Calculated properties

PBE0-D3(BJ)//ωB97X-D3(BJ) gives Cl atom loss from gaseous AlOCl2 to form AlOCl (remark: not checked against measurements) a ΔE_diss(0 K) of 3.37 eV.

CCSD(T)//ωB97X-D3(BJ) gives Cl atom loss from gaseous NbO2Cl to form NbO2 (remark: not checked against measurements; some of this molecule's thresholds have a large triples correction) a ΔE_diss(0 K) of 4.67 eV.

CCSD(T)//ωB97X-D3(BJ) gives the Sn + H dissociation channel of the isolated SnH molecule (remark: not checked against measurements; an atom's spin-orbit lowering may be too small) a ΔE_diss(0 K) of 2.52 eV.

PBE0-D3(BJ)//ωB97X-D3(BJ) predicts that the gas-phase dissociation c-C4H2F6 → C4HF6 (SMILES FC1(F)[CH]C(F)(F)C1(F)F) + H (parent molecule: 1,1,2,2,3,3-hexafluorocyclobutane) (remark: not checked against measurements) has a ΔE_diss(0 K) of 4.26 eV.

ωB97M-V//ωB97X-D3(BJ) predicts that O atom loss from gaseous PbOF2 to form PbF2 (remark: not checked against measurements) has a ΔE_diss(0 K) of 0.44 eV.

r2SCAN-D4//ωB97X-D3(BJ) gives the gas-phase dissociation NiHCl → NiCl + H (remark: not checked against measurements) a ΔE_diss(0 K) of 2.71 eV.

ωB97M-V//ωB97X-D3(BJ) gives the gas-phase dissociation TaF5(py) → TaF4(py) + F (py: pyridine) (remark: not checked against measurements) a ΔE_diss(0 K) of 6.29 eV.

PBE0-D3(BJ)//ωB97X-D3(BJ) predicts that the unimolecular gas-phase decomposition of Si(CF3)3 to Si(CF3)2 + CF3 (remark: not checked against measurements) has a ΔE_diss(0 K) of 2.38 eV.

PBE0-D3(BJ)//ωB97X-D3(BJ) gives the gas-phase dissociation Al(CH2tBu)Cl2 → Al(CH2tBu)Cl + Cl (remark: not checked against measurements) a ΔE_diss(0 K) of 4.95 eV.

B2GP-PLYP-D3(BJ)//ωB97X-D3(BJ) gives the gas-phase dissociation PH2(iPr) → PH2 + iPr (remark: not checked against measurements) a ΔE_diss(0 K) of 2.74 eV.

CCSD(T)//ωB97X-D3(BJ) gives the gas-phase dissociation PhNHMe → C6H6N (SMILES [NH]c1ccccc1) + CH3 (parent molecule: N-methylaniline) (remark: not checked against measurements) a ΔE_diss(0 K) of 3.07 eV.

B2GP-PLYP-D3(BJ)//ωB97X-D3(BJ) predicts that the gas-phase dissociation Mo(OMe)4 → Mo(OMe)3 + OCH3 (remark: not checked against measurements; a ground state's spin is unsure) has a ΔE_diss(0 K) of 3.32 eV.

CCSD(T)//ωB97X-D3(BJ) predicts that the As + H dissociation channel of the isolated AsH molecule (remark: not checked against measurements) has a ΔE_diss(0 K) of 2.69 eV.

ωB97M-V//ωB97X-D3(BJ) gives the gas-phase dissociation Ti(C5Me5) → Ti + C5Me5 (remark: not checked against measurements; a ground state's spin is unsure) a ΔE_diss(0 K) of 3.14 eV.

CCSD(T)//ωB97X-D3(BJ) gives I atom loss from gaseous SiFBr2I to form SiFBr2 (remark: not checked against measurements) a ΔE_diss(0 K) of 3.08 eV.

r2SCAN-D4//ωB97X-D3(BJ) gives the gas-phase dissociation Ru(PhEt)(C4H6) → Ru(C4H6) + PhEt (PhEt: ethylbenzene, ligand: butadiene) (remark: not checked against measurements) a ΔE_diss(0 K) of 3.18 eV.

ωB97M-V//ωB97X-D3(BJ) predicts that Cl atom loss from gaseous NbOCl2 to form NbOCl (remark: not checked against measurements) has a ΔE_diss(0 K) of 4.81 eV.

ωB97M-V//ωB97X-D3(BJ) predicts that the gas-phase dissociation CuCl(CNMe) → Cu(CNMe) + Cl (CNMe: methyl isocyanide) (remark: not checked against measurements) has a ΔE_diss(0 K) of 5.26 eV.

r2SCAN-D4//ωB97X-D3(BJ) predicts that the gas-phase dissociation PH2(NEt2) → PH(NEt2) + H (remark: not checked against measurements) has a ΔE_diss(0 K) of 2.94 eV.

PBE0-D3(BJ)//ωB97X-D3(BJ) gives the gas-phase dissociation InH2(NEtMe) → InH(NEtMe) + H (remark: not checked against measurements) a ΔE_diss(0 K) of 2.90 eV.

ωB97M-V//ωB97X-D3(BJ) predicts that the gas-phase dissociation OsOF2 → OsOF + F (remark: not checked against measurements) has a ΔE_diss(0 K) of 4.71 eV.

B2GP-PLYP-D3(BJ)//ωB97X-D3(BJ) gives the gas-phase dissociation ZnEt(NEtMe) → ZnEt + NEtMe (remark: not checked against measurements) a ΔE_diss(0 K) of 2.96 eV.

ωB97M-V//ωB97X-D3(BJ) gives H atom loss from gaseous PH2(CF3) to form PH(CF3) (remark: not checked against measurements) a ΔE_diss(0 K) of 3.52 eV.

r2SCAN-D4//ωB97X-D3(BJ) predicts that the gas-phase dissociation Rh(Me-amd)(C2H4)2 → Rh(Me-amd)(C2H4) + C2H4 (Me-amd: N,N'-dimethylacetamidinato) (remark: not checked against measurements) has a ΔE_diss(0 K) of 1.78 eV.